DFT results

[LAK on r2SCAN geometries] InGaZnO₄ (amorphous), O atom (bonded to 2 In and 2 Ga at 1.87 to 2.26 Å), defect-free, quenched sample 8 (remark: such values missed their lab check; a learned potential made the glass): quadrupole coupling C_Q of ¹⁷O = 1.57 MHz